Computed values

We ran r2SCAN with HSE06 band edges on substitutional C on the O site in KPO3 [P21/c] (lattice site 4e (0.16, 0.04, 0.14), growth environment where the defect forms most readily) and found that its formation energy with Fermi level in mid gap is 3.82 eV.
When substitutional Na on the Ca site in CaSe2O5 [Pbca] (in the growth environment that most promotes this defect) is calculated with r2SCAN with HSE06 band edges, the formation energy with Fermi level in mid gap is -0.19 eV.
When F on Se's site in Cd4TeSe3 [Pmm2] (site 1d at 0.5 0.5 0.28, in the growth that favours it most) is calculated with r2SCAN+rVV10 with HSE06 band edges, the formation energy with Fermi level in mid gap is 0.85 eV.
We ran r2SCAN with HSE06 band edges on a missing O atom in ScYO3 [Ibca] (16f site at (0.12, 0.11, 0.16), most favorable growth conditions for the defect) (remark: further charges may be stable) and found that its formation energy with Fermi level in mid gap is -1.30 eV.
When the S self-interstitial in ordered ZnSe0.75S0.25 [P-43m] (in the growth environment that most promotes this defect) is calculated with r2SCAN with HSE06 band edges, the formation energy with Fermi level in mid gap is 2.42 eV.
When a Cd-on-Ag antisite in AlCd2AgO4 [I-42m] (in equilibrium with the host's decomposition products) is calculated with r2SCAN with HSE06 band edges (remark: Its formation energy is below zero at every Fermi level, so either the crystal takes up this defect in bulk, or a competing phase that would limit it isn't listed), the formation energy with Fermi level in mid gap is -0.80 eV.
When substitutional vanadium on the Mg site in chalcopyrite MgSiP2 [I-42d] (in the growth environment that most promotes this defect) is calculated with r2SCAN with HSE06 band edges, the formation energy with Fermi level in mid gap is 1.25 eV.
When H at an interstitial site in Al3ScC3 [P63/mmc] (in the growth environment that most promotes this defect) is calculated with r2SCAN with HSE06 band edges, the formation energy with Fermi level in mid gap is 0.89 eV.